Simulation summary

Q: What does r2SCAN+rVV10 give for monoclinic BiMgSe2I (C2/m)?
A: The enthalpy of formation is -0.9 eV per atom.

Task: estimate the r2SCAN result for tetragonal LiPdSn4 (I4/mcm).
Answer: enthalpy of formation -0.2 eV per atom

Q: What does r2SCAN+rVV10 give for monoclinic LiBa2AlS4 (P21/m)?
A: The enthalpy of formation is -2.0 eV per atom.

Experiment gives CdSiP2 (I-42d) a formation enthalpy of -108.8 kJ/mol.
Q: What does HSE06 give for cadmium silicon phosphide chalcopyrite?
A: The enthalpy of formation is -0.3 eV per atom.

Task: estimate the r2SCAN+rVV10 result for orthorhombic ordered CsSnBr0.5Cl2.5 (Pmc21).
Answer: enthalpy of formation -1.6 eV per atom

Task: estimate the r2SCAN result for layered perovskite lanthanum dititanate (P21).
Answer: enthalpy of formation -3.6 eV per atom

Task: estimate the r2SCAN result for hexagonal Re2B3 (P63/mmc).
Answer: enthalpy of formation -0.4 eV per atom

Task: estimate the r2SCAN result for Rb3CuTiSe4 (P2/c).
Answer: enthalpy of formation -1.3 eV per atom

Task: estimate the HSE06 result for NaCaGaAs2 (Cmc21).
Answer: enthalpy of formation -0.8 eV per atom

Q: What does r2SCAN give for Ti2CO (R-3m)?
A: The enthalpy of formation is -2.0 eV per atom.

Task: estimate the PBE0 result for trigonal Ag4PbSI4 (P3m1).
Answer: enthalpy of formation -0.4 eV per atom

Q: What does r2SCAN give for rhombohedral Ca2MgTeO6 (R-3)?
A: The enthalpy of formation is -2.5 eV per atom.

Q: What does PBEsol give for trigonal BiTe2 (P-3m1)?
A: The enthalpy of formation is -0.1 eV per atom.

Task: estimate the HSE06+D3 result for HfSe2 (P-3m1).
Answer: enthalpy of formation -1.5 eV per atom

Task: estimate the r2SCAN+rVV10 result for rhombohedral ordered Cd0.5Zn0.5Se (R3m).
Answer: enthalpy of formation -0.8 eV per atom

Task: estimate the r2SCAN result for hexagonal HfPdAs (P-62m).
Answer: enthalpy of formation -0.8 eV per atom

Q: What does r2SCAN+rVV10 give for rhombohedral RbSmTe2 (R-3m)?
A: The enthalpy of formation is -1.7 eV per atom.

Q: What does r2SCAN+rVV10 give for ZrO(CO3) (Amm2)?
A: The enthalpy of formation is -2.4 eV per atom.

Q: What does r2SCAN+rVV10 give for orthorhombic NbO2Br (niobium dioxide bromide) (Ama2)?
A: The enthalpy of formation is -2.3 eV per atom.

Experimentally, TaC (Fm-3m) has a formation enthalpy of -34 kcal/mol (298 K).
Q: What does r2SCAN+rVV10 give for rocksalt tantalum carbide (Fm-3m)?
A: The enthalpy of formation is -0.7 eV per atom.

Task: estimate the rev-vdW-DF2 result for hexagonal BaGaSi (P-6m2).
Answer: enthalpy of formation -0.5 eV per atom

Task: estimate the r2SCAN result for rhombohedral Fe3ZnC (R-3m).
Answer: enthalpy of formation 0.1 eV per atom

Q: What does r2SCAN give for FePtP4 (P21/c)?
A: The enthalpy of formation is -0.5 eV per atom.

Task: estimate the rev-vdW-DF2 result for InSiTe3 (R-3).
Answer: enthalpy of formation -0.2 eV per atom

Q: What does r2SCAN give for rhombohedral Ba3GeTeS4 (R3m)?
A: The enthalpy of formation is -1.7 eV per atom.

Q: What does r2SCAN+rVV10 give for tetragonal RbTlAl2Te4 (I422)?
A: The enthalpy of formation is -0.8 eV per atom.

Q: What does r2SCAN give for V5Mo7P4 (C2)?
A: The enthalpy of formation is -0.5 eV per atom.

Q: What does HSE06+D3 give for triclinic PbHg2SeS2 (P1)?
A: The enthalpy of formation is -0.3 eV per atom.

Task: estimate the r2SCAN result for K2AuH3 (C2/c).
Answer: enthalpy of formation -0.3 eV per atom

Q: What does r2SCAN+rVV10 give for monoclinic Hf3Cl10 (C2/m)?
A: The enthalpy of formation is -2.0 eV per atom.

Task: estimate the r2SCAN result for YCuZnP2 (P2/m).
Answer: enthalpy of formation -0.9 eV per atom

Task: estimate the r2SCAN+rVV10 result for monoclinic NaBi(IO3)4 (Cc).
Answer: enthalpy of formation -0.7 eV per atom